Computed values

Formula; Space group; Case; Method; Result
Ba2N2Br; C2/c; -1.6% uniaxial strain along [100]; DFT (PBEsol); "density of states within about 0.2 eV of the Fermi energy 0.438 states/eV per atom; energy relative to the unstrained structure 0.775 meV per atom; σ (uniaxial, tension positive) -0.720 GPa"
orthorhombic MgHg2Te3; Imm2; at 6 GPa; GW (G0W0 from HSE06); calculated smallest direct gap 1.660 eV
tetragonal HfTe2; I4/mmm; -; DFT-LDA; density of states within about 0.2 eV of the Fermi energy 1.178 states/eV per atom
monoclinic ordered CdSnAs0.5Sb1.5; C2; +3% uniaxial strain along [100], other dimensions held; SevenNet-l3i5 (machine-learned potential); lowest zone-centre optic mode frequency (negative when imaginary) 32.63 cm⁻¹